Calculated properties

With r2SCAN + a Boltzmann size-effect model, we obtain for Ti2PbC MAX phase (single-crystalline, (0001) top surface, in-plane current with I ⟂ [11-20], specularity parameter p = 0 at all surfaces) (remark: not checked against measurements; its bulk resistivity comes from a calculation that missed its lab check) a line resistivity at 295 K (5 nm CD, aspect ratio 1) of 28.1 uOhm cm, a line resistivity at 295 K (10 nm CD, aspect ratio 1) of 21.4 uOhm cm and a line resistivity at 295 K (20 nm CD, aspect ratio 1) of 17.9 uOhm cm.